DFT results

Si-Ge bond oxidation by H2O2 + NH3 in water (SiGe, cluster model SiH3-GeH3), 3 further explicit waters, etchant at 1 mol/L, its parts already together, multistep oxidation | B3LYP-D4/C-PCM (remark: this method missed its lab check; ωB97M-V's barriers for Ge and SiGe are far above those from measured etch rates) | Gibbs energy rise at 25 °C (between the two points that set ωB97M-V's barrier) 82.9 kJ/mol
the aqueous cleavage of the Si-Si bond of Si(OSiH3)(SiH3)2-SiH3 (a cluster model of silicon under its native oxide) by OH⁻, 3 further explicit waters, etchant at 1 mol/L, associative path | B3LYP-D4/C-PCM (remark: this method missed its lab check) | Gibbs energy rise at 25 °C (between the two points that set ωB97M-V's barrier) 41.4 kJ/mol
neutral Sn–O bond hydrolysis in Sn(OH)F2–OSn(OH)3 (SnO2 cluster model) in water, 3 further explicit waters, in pure water, hydrolysis | B3LYP-D4/C-PCM (remark: this method missed its lab check; the metal has fewer neighbors than in many solids, so may react far more easily than its film; the metal may hold too few waters; ωB97M-V's barriers on metals are below measured ones; forms with a further bridge, which can be much lower, were left out) | Gibbs energy rise at 25 °C (between the two points that set ωB97M-V's barrier) 53.2 kJ/mol
aqueous cleavage of the Si-O bond of Si(OH)3-OB(OH)3⁻ (a cluster model of borosilicate glass) by F⁻ with NH4⁺, 3 further explicit waters, etchant at 1 mol/L, its parts already together, associative path | B3LYP-D4/C-PCM (remark: this method missed its lab check) | Gibbs energy rise at 25 °C (between the two points that set ωB97M-V's barrier) 55.6 kJ/mol
aqueous-phase reaction of OH⁻ and N(CH3)4⁺ with the silicon cluster model SiH2(OH)-SiH3 that breaks the Si–Si bond, 3 further explicit waters, etchant at 1 mol/L, its parts already together, associative path | B3LYP-D4/C-PCM (remark: this method missed its lab check) | Gibbs energy rise at 25 °C (between the two points that set ωB97M-V's barrier) 66.6 kJ/mol
neutral hydrolysis of the Si–O bond in the Zr silicate model cluster SiF3-OZr(OH)3 in water, 3 further explicit waters, in pure water, associative path | B3LYP-D4/C-PCM (remark: this method missed its lab check; the metal has fewer neighbors than in many solids, so may react far more easily than its film; the metal may hold too few waters; forms with a further bridge, which can be much lower, were left out) | Gibbs energy rise at 25 °C (between the two points that set ωB97M-V's barrier) 43.8 kJ/mol
the aqueous oxidation of the Si-H bond of SiH2(SiH3)-H (a cluster model of silicon) by peracetic acid, 3 further explicit waters, etchant at 1 mol/L, one-step oxidation | B3LYP-D4/C-PCM (remark: this method missed its lab check) | Gibbs energy rise at 25 °C (between the two points that set ωB97M-V's barrier) 127.6 kJ/mol
Si–Ge bond oxidation in SiH2(GeH3)-GeH3 (SiGe cluster model) by aqueous HOCl, 3 further explicit waters, etchant at 1 mol/L, one-step oxidation | B3LYP-D4/C-PCM (remark: this method missed its lab check; only the oxidant's O transfer was searched, and its Cl transfer may be much faster; ωB97M-V's barriers for Ge and SiGe are far above those from measured etch rates) | Gibbs energy rise at 25 °C (between the two points that set ωB97M-V's barrier) 91.2 kJ/mol
splitting of Sc(OH)F(H2O)-OSc(OH)2(H2O) (Sc2O3 model cluster) at the Sc–O bond by H2O2 (its O–O bond remaining unbroken) under aqueous conditions, 3 further explicit waters, etchant at 1 mol/L, a path on which the metal first binds the new group | B3LYP-D4/C-PCM (remark: this method missed its lab check; the metal has fewer neighbors than in many solids, so may react far more easily than its film; the metal may hold too few waters; ωB97M-V's barriers on metals are below measured ones; forms with a further bridge, which can be much lower, were left out) | Gibbs energy rise at 25 °C (between the two points that set ωB97M-V's barrier) 42.6 kJ/mol
the aqueous oxidation of the Si-H bond of Si-H at a corner of a ten-atom cage cut from silicon and capped with H, as on a (111) face (a cluster model of silicon) by ClO⁻, 3 further explicit waters, etchant at 1 mol/L, multistep oxidation | B3LYP-D4/C-PCM (remark: this method missed its lab check; only the oxidant's O transfer was searched, and its Cl transfer may be much faster) | Gibbs energy rise at 25 °C (between the two points that set ωB97M-V's barrier) 84.3 kJ/mol
the aqueous cleavage of the Si-N bond of Si(NH2)2(OH)-N(SiH3)2 (a cluster model of silicon nitride) by HF2⁻ with NH4⁺, 3 further explicit waters, etchant at 1 mol/L, its parts already together, associative path | B3LYP-D4/C-PCM (remark: this method missed its lab check; probably overstates the barrier, as another protonated group would leave first; another path, with a much lower barrier, may be taken instead; ωB97M-V's Si-N barriers are far below those from measured etch rates) | Gibbs energy rise at 25 °C (between the two points that set ωB97M-V's barrier) 72.4 kJ/mol
silicon nitride Si-N scission by HF2⁻ with NH4⁺ (aqueous, cluster model Si(NH2)2(OH)-NH2), 3 further explicit waters, etchant at 1 mol/L, its parts already together, associative path | B3LYP-D4/C-PCM (remark: this method missed its lab check; ωB97M-V's Si-N barriers are far below those from measured etch rates) | Gibbs energy rise at 25 °C (between the two points that set ωB97M-V's barrier) 14.3 kJ/mol
the aqueous cleavage of the Ti-O bond of Ti(OH)3-OTi(OH)3 (a cluster model of TiO2) by HF2⁻, 1 further explicit water, etchant at 1 mol/L, a path on which the metal first binds the new group | B3LYP-D4/C-PCM (remark: this method missed its lab check; the metal has fewer neighbors than in many solids, so may react far more easily than its film; the metal may hold too few waters; with so few waters the barrier may be far off; ωB97M-V's barriers on metals are below measured ones; forms with a further bridge, which can be much lower, were left out) | Gibbs energy rise at 25 °C (between the two points that set ωB97M-V's barrier) 54.5 kJ/mol
aqueous-phase scission of the tungsten–oxygen bond in WO2(OH)-OWO2OH (a molecular model for WO3) by the HF2⁻ ion, 6 further explicit waters, etchant at 1 mol/L, a path on which the metal first binds the new group | B3LYP-D4/C-PCM (remark: this method missed its lab check; the metal has fewer neighbors than in many solids, so may react far more easily than its film; the metal may hold too few waters; ωB97M-V's barriers on metals are below measured ones; forms with a further bridge, which can be much lower, were left out) | Gibbs energy rise at 25 °C (between the two points that set ωB97M-V's barrier) 61.5 kJ/mol
aqueous cleavage of the Sc-O bond of Sc(OH)2(H2O)-OSi(OH)3 (a cluster model of a silicate of Sc) by water, 3 further explicit waters, in pure water, hydrolysis | B3LYP-D4/C-PCM (remark: this method missed its lab check; the metal has fewer neighbors than in many solids, so may react far more easily than its film; the metal may hold too few waters; ωB97M-V's barriers on metals are below measured ones; forms with a further bridge, which can be much lower, were left out) | Gibbs energy rise at 25 °C (between the two points that set ωB97M-V's barrier) 42.6 kJ/mol
cleavage of the Si-N bond in SiH(OH)2-NHSiH3 (Si3N4 cluster model) by aqueous HF in the presence of H3PO4, 3 further explicit waters, etchant at 1 mol/L, its parts already together, associative path | B3LYP-D4/C-PCM (remark: this method missed its lab check; ωB97M-V's Si-N barriers are far below those from measured etch rates) | Gibbs energy rise at 25 °C (between the two points that set ωB97M-V's barrier) 37.4 kJ/mol
Si–N bond scission in Si(OH)3-N(CH3)SiH3, a molecular model of SiCN, via acidic hydrolysis with H3O⁺ in water, 3 further explicit waters, etchant at 1 mol/L, associative path | B3LYP-D4/C-PCM (remark: this method missed its lab check; ωB97M-V's Si-N barriers are far below those from measured etch rates) | Gibbs energy rise at 25 °C (between the two points that set ωB97M-V's barrier) 38.7 kJ/mol
the aqueous cleavage of the Ge-Si bond of GeH(SiH3)F-SiH3 (a cluster model of SiGe) by OH⁻, 3 further explicit waters, etchant at 1 mol/L, associative path | B3LYP-D4/C-PCM (remark: this method missed its lab check; ωB97M-V's barriers for Ge and SiGe are far above those from measured etch rates) | Gibbs energy rise at 25 °C (between the two points that set ωB97M-V's barrier) 119.9 kJ/mol
cleavage of the Ge–Ge bond in GeH2(GeH3)-GeH3 (Ge cluster model) by F⁻ in aqueous solution, 4 further explicit waters, etchant at 1 mol/L, direct path with no adduct | B3LYP-D4/C-PCM (remark: this method missed its lab check; ωB97M-V's barriers for Ge and SiGe are far above those from measured etch rates) | Gibbs energy rise at 25 °C (between the two points that set ωB97M-V's barrier) 160.4 kJ/mol
cleavage of the Si–Si bond in the Si cluster model SiH2F-SiH3 by aqueous OH⁻, 3 further explicit waters, etchant at 1 mol/L, associative path | B3LYP-D4/C-PCM (remark: this method missed its lab check; rough, as its top isn't a saddle) | Gibbs energy rise at 25 °C (between the two points that set ωB97M-V's barrier) 33.8 kJ/mol
aqueous cleavage of the Ge-O bond of Ge(GeH3)(OH)2-OGeH3 (a cluster model of germanium's native oxide) by F⁻, 3 further explicit waters, etchant at 1 mol/L, associative path | B3LYP-D4/C-PCM (remark: this method missed its lab check) | Gibbs energy rise at 25 °C (between the two points that set ωB97M-V's barrier) 76.9 kJ/mol
aqueous F⁻ attack on the Si-H bond of Si(SiH3)2(OH)-H, a cluster model of silicon, in the presence of NH4⁺, 3 further explicit waters, etchant at 1 mol/L, its parts already together, associative path | B3LYP-D4/C-PCM (remark: this method missed its lab check) | Gibbs energy rise at 25 °C (between the two points that set ωB97M-V's barrier) 81.6 kJ/mol
rupture of the Si–N linkage of SiF3–N(SiH3)2 (a molecular model of silicon nitride) by H3PO4 and H3O⁺ acting together in water, 3 further explicit waters, etchant at 1 mol/L, its parts already together, associative path | B3LYP-D4/C-PCM (remark: this method missed its lab check; ωB97M-V's Si-N barriers are far below those from measured etch rates) | Gibbs energy rise at 25 °C (between the two points that set ωB97M-V's barrier) 37.2 kJ/mol
reaction of H3PO4 with Zr(OH)3–OZr(OH)3 (model compound for ZrO2) that cleaves the Zr–O linkage in aqueous solution, 1 further explicit water, etchant at 1 mol/L, a path on which the metal first binds the new group | B3LYP-D4/C-PCM (remark: this method missed its lab check; the metal has fewer neighbors than in many solids, so may react far more easily than its film; the metal may hold too few waters; ωB97M-V's barriers on metals are below measured ones; forms with a further bridge, which can be much lower, were left out) | Gibbs energy rise at 25 °C (between the two points that set ωB97M-V's barrier) 48.9 kJ/mol